compound; symmetry; theory; result
tetragonal MoZnMg2N4; I-42m; r2SCAN; bulk modulus K 140 GPa
KTl(CN)4; I41/a; r2SCAN; "computed direct band gap 6.08 eV; computed band gap in the presence of spin-orbit coupling 5.97 eV"